DFT results

r²SCAN+U+rVV10 predicts that InMnLiBr4 (P21/m, #11) has an electron effective mass at 3° from c* of 0.94 m₀, an electron mass parallel to the b-axis of 1.5 m₀ and an electron effective mass at 3° from the a axis of 4.5 m₀.